First-principles data

Within PET-OMat-S (machine-learned potential), TaGeBi (space group P4/nmm) is found to have a Hill shear modulus of 62.95 GPa, a VRH-averaged elastic modulus E of 159.0 GPa, an elastic stiffness coefficient c11 of 161.9 GPa, an elastic stiffness coefficient c12 of 97.90 GPa, an elastic stiffness coefficient c13 of 74.65 GPa and an elastic stiffness coefficient c33 of 188.0 GPa.
Within LAK, CaBaAsBr (space group R-3m) is found to have a ΔH_f of -1.8 eV per atom.